Au1 Cs1 S2 Zn1 [Cmme]
functional: r²SCAN+rVV10
density: 5.96 g/cm³
energy above competing phases: -17 meV/atom
cohesive energy: 3.43 eV/atom

Al6 Fe2 Ru1 [C222]
functional: r²SCAN
density: 5.19 g/cm³
energy above competing phases: 66 meV/atom
cohesive energy: 4.49 eV/atom
states at Fermi level: 0.15 per eV per atom

Cl8 S4 Se4 [I4]
functional: r²SCAN+D4
volume: 32.0 Å³ per atom

Al1 Cu4 Ti1 [F-43m]
functional: r²SCAN
calculated band gap: 0.00 eV